First-principles data

Si2Ge5C (space group P-42m) | GFN1-xTB (tight binding) | incompressibility: 85 GPa
ordered GeS1.5Se0.5 (space group R-3m) | r2SCAN meta-GGA | incompressibility: 57 GPa
BiSbSeTe2 (space group R3m) | PBE+D3(BJ) | incompressibility: 41 GPa
Ga2AlNP2 (space group Cm) | PET-MAD-S 1.6 (machine-learned potential) | incompressibility: 101 GPa
ordered SnS1.5Se0.5 (space group R-3m) | r2SCAN meta-GGA | incompressibility: 43 GPa
AgAlSSe (space group Cc) | PET-OMAD-S+D3(BJ) (machine-learned potential) | incompressibility: 57 GPa
NaCl-type cadmium selenide | PET-OMAD-S (machine-learned potential) | incompressibility: 66 GPa [experiment: bulk modulus 74 GPa (6-coordinate, high-pressure phase)]
ordered Ta0.25Nb0.75NO (space group Cm) | MACE-MPA-0+D3(BJ) (machine-learned potential) | incompressibility: 195 GPa
ordered SnGe0.5Si3.5C (space group Cm) | PET-OMat-S (machine-learned potential) | incompressibility: 85 GPa
Be3Y2As4 (space group P-6m2) | MACE-MPA-0 (machine-learned potential) | incompressibility: 61 GPa
ordered Hf0.5Zr0.5B2 (space group Immm) | PET-MAD-S 1.6 (machine-learned potential) | incompressibility: 192 GPa
PVO4 (space group I-4) | PET-OMat-S (machine-learned potential) | incompressibility: 14 GPa
MgZnO2 (space group P3m1) | DFT (PBEsol) | incompressibility: 131 GPa
Ba6GaBiO2 (space group P4/mmm) | SevenNet-l3i5 (machine-learned potential) | incompressibility: 29 GPa
AuYSe2 (space group P3m1) | DFT (PBE) | incompressibility: 31 GPa
Ga3Al3Sb2P4 (space group Cm) | PET-OMAD-S (machine-learned potential) | incompressibility: 69 GPa